DFT-r2SCAN run on Cs3AuGe4 (Pmmn) finished: Cs a-axis RMS displacement at 298 K = 0.185 Å, u_rms(Cs) along b at 298 K = 0.216 Å, √⟨u_c²⟩ of Cs at 298 K = 0.179 Å, Au a-axis RMS displacement at 298 K = 0.155 Å, u_rms(Au) along b at 298 K = 0.151 Å, √⟨u_c²⟩ of Au at 298 K = 0.111 Å
HSE06 + SOC run on Zr6O11 (Pmm2) finished: 600 K thermoelectric power (TEP) without doping = 50 μV/K, 900 K thermoelectric power (TEP) without doping = 24 μV/K